Compound	Space group	Method	Calculated VBM–CBM gap [eV]
BaSr4O5	C2/m	DFT (PBEsol)	2.84